DFT results

At the r²SCAN+rVV10 level, the band of the torsion of OH bonded to Si (one mode per cell) at the reacting site before the step O-H* + SiMe3(NC4H8) → O-SiMe2(NC4H8)* + CH4 on amorphous SiO2 with 4.1 OH per nm² (1.5 nm² cell) (remark: such values missed their lab check in r2SCAN+rVV10; one small patch, and a learned potential made the glass; less sure, as it couples to atoms that were held) shows a harmonic wavenumber of 528 cm-1 and a harmonic wavenumber with D in place of H of 387 cm-1.